Computed values

We ran r²SCAN+rVV10 on the reaction N-H* + Hf(MeCp)2Me(OMe) → N-Hf(MeCp)2(OMe)* + CH4 (Hf(MeCp)2Me(OMe) = methoxo(methyl)bis(methylcyclopentadienyl)hafnium) at a full inhibitor layer of butanal (bound by butanal → C4H8O*; 0.9 per nm²) on amorphous Si3N4 with 4.3 NH2 and 4.3 NH per nm² (1.16 nm² cell) (remark: one patch of a glass that a learned potential made; the slab has a lower form) and found that its Bader charge of the reacting N atom at the transition state is -1.74 e, its Bader charge of the reacting H atom at the transition state is 0.36 e, its Bader charge of the reacting Hf atom at the transition state is 2.33 e and its Bader charge of the reacting C atom at the transition state is -0.42 e.
We ran optB86b-vdW on r²SCAN geometries on solute Ru atoms in C1 Ta2 [P-3m1] (rich conditions defined by equilibrium with the elemental solids or by vacancy formation energies falling to zero, other intermetallic or compound phases disregarded) (remark: not checked against measurements; a lower, disordered structure isn't counted; this route is in doubt) and found that its Q_int (equilibrium, Ta-rich, from the most stable site) is 7.01 eV and its Q_int (equilibrium, C-rich, from the most stable site) is 8.00 eV.
We ran transition-state theory on optB88-vdW//r²SCAN+rVV10 on the reaction Hf(MeCp)2Me(OMe) → Hf(MeCp)2(OMe)* + Me* (Hf(MeCp)2Me(OMe) = methoxo(methyl)bis(methylcyclopentadienyl)hafnium) at a full inhibitor layer of 3-hexyne (bound by hexyne → C6H9* + ½ H2; 3.4 per nm²), less one molecule per cell, on bare W(110) slab (at a gas pressure of 10 Pa, in a 1.48 nm² simulation cell) (remark: not checked against measurements; from a constrained structure, not a true saddle; with estimated vibrations) and found that its log10 of the first-order rate constant for reaction of the adsorbed species, in s⁻¹, at 250 °C is -9.9.
We ran ωB97M(2)//PBE0-D3(BJ) on the gas-phase reaction Al(dmae)3 → Al(dmae)2 + dmae (dmae: 2-dimethylaminoethoxo) (remark: not checked against measurements) and found that its reaction enthalpy for bond cleavage at 298 K is 517.3 kJ mol⁻¹.
We ran ωB97M-V//r²SCAN+rVV10 on the reaction O-H* + Ru(EtCp)(dmpd) → O-Ru(EtCp)* + Hdmpd (first ligand exchange; dmpd = 2,4-dimethylpentadienyl) on hydroxyl-terminated α-Al₂O₃(0001), 15.3 bridging OH per nm² (cell cross-section 1.37 nm² parallel to the surface) (remark: not checked against measurements) and found that its adsorption energy prior to reaction, negative for binding is -1.15 eV, its energy of the separated products relative to the separated reactants is 0.80 eV, its reaction energy from separated reactants to separated products, best site found is 0.41 eV and its pre-desorption reaction energy, from separated reactants to adsorbed products is 1.17 eV.
We ran HSE06 on Fe on the Zn site in Ga1 In1 O4 Zn1 [R3m] (ordered approximant, q = +1 defect with 5 unpaired e⁻) (remark: its small supercell probably lowers the symmetry) and found that its smallest eigenvalue of the on-site force-constant matrix of Fe is 16.9 eV/Å², its on-site force constant of Fe along the intermediate principal axis is 20.3 eV/Å² and its on-site force constant of Fe along the stiffest direction is 20.3 eV/Å².
When the band of the antisymmetric B-H stretch of BH2 bonded to two Ge (one mode per cell) at the reacting site after the step BH3(g) → BH2* + H* (at the two atoms of one dimer (bare Ge and bare Ge)) on silicon (001) (clean, 2x1 reconstruction) (cell covering 2.4 square nanometres) is calculated with r²SCAN+rVV10 (remark: the product may have lower forms), the mean internuclear distance r of the bonds taking part in the stretch is 1.198 Å and the k_∥ (Cartesian, interatomic, along the bond) is 21.3 eV/Å².
We ran r²SCAN+rVV10//rev-vdW-DF2 on MoO₂Cl₂_ads + BH₂_ads → MoO₂Cl_ads + BH₂Cl_ads over Mo(110) (remark: this method puts whole depositions too far uphill) and found that its ΔE_r (each adsorbed species calculated separately) is 0.63 eV.